AgCuIn (I4mm), ε_biax = -1.5% in the (100) plane / r2SCAN+SOC / volume 16.8 Å^3/atom
RuPtGaAl (F-43m) / vdW-DF / volume 14.9 Å^3/atom
In2Ga2AsSb3 (Cm), P = 3 GPa / BLYP / volume 31.7 Å^3/atom
Zr3S2Se4 (P-3m1), ε_biax = +1% in the (0001) plane / rVV10 / volume 25.5 Å^3/atom